Simulation summary

1. trigonal Mg2 O3 Zn1 in P3m1, -1.6% (0001) biaxial strain: rigid-ion Morse (force field) strain energy per atom 2.906 meV per atom, average in-plane stress (tensile positive) -2.570 GPa